Computed values

ordered YP0.5Sb0.5 (P4/mmm)
functional: LDA+U
theoretical band gap: 0.0 eV

NbTlOBr4 (C2), at 1 GPa
functional: r2SCAN+rVV10
theoretical band gap: 1.2 eV

Ag4NaCl5 (I4/mmm)
functional: DFT-HSE06
theoretical band gap: 2.7 eV

ordered Ga0.2In0.8P0.4As0.6 (Imm2)
functional: DFT-HSE06
theoretical band gap: 0.8 eV

PbNi2Pt (I-4m2)
functional: DFT-HSE06
theoretical band gap: 0.0 eV

chalcopyrite GaCuS2
functional: DFT-HSE06
theoretical band gap: 2.1 eV
expt.: band gap = 2.4 eV (chalcopyrite, direct)

AgRh2Y3 (P4/mmm), -1.5% biaxial strain in the (001) plane
functional: DFT-HSE06
theoretical band gap: 0.0 eV

Li3SbS3Te (R3m)
functional: DFT-HSE06
theoretical band gap: 2.6 eV

HgKRbP (P6_3mc), on the lattice of RbKNaP
functional: HISS
theoretical band gap: 0.0 eV

Ti3S2Te4 (P3m1)
functional: BEEF-vdW
theoretical band gap: 0.0 eV

Al6P5As (C222)
functional: DD-RSH-CAM
theoretical band gap: 2.2 eV

V3IrRh2 (C2/m)
functional: DFT-HSE06
theoretical band gap: 0.0 eV

InBiS2 (P2/c)
functional: MS-B86bl
theoretical band gap: 0.0 eV

3C-AlN, -1.5% uniaxial strain along [111], other dimensions held
functional: rMGGAC
theoretical band gap: 4.1 eV
expt.: unstrained AlN (zinc blende, F-43m): band gap = 5.34 eV (indirect)

Ga3SbNAs3 (Amm2)
functional: BEEF-vdW
theoretical band gap: 0.0 eV

Pt2HfS6 (C2/m)
functional: RS-DDH+SOC
theoretical band gap: 1.7 eV